| Compound | System | Functional | Remark | Isotropic ⁵¹V hyperfine coupling a [MHz] | Axial ⁵¹V hyperfine coupling b (A∥ = a + 2b) [MHz] |
|---|---|---|---|---|---|
| 4H-carborundum | F replacing C adjacent to vanadium replacing Si, 4H polytype, charge +2, spin 1, on the hexagonal site of C and the quasi-cubic site of Si, about C1 symmetry, nucleus: V with 3 C at 1.99 to 2.03 Å and 1 F at 2.06 Å, part of the defect and with the most spin | PBEsol on HSE06 geometries | transition-metal guests' couplings missed their lab check; the orbital term is left out, and may be large | -69.3 | 13.5 |